With hybrid DFT (HSE06), we obtain for the magnesium sodium indium selenide Mg2NaInSe4 (space group Cm) a calculated band gap Eg of 1.9 eV.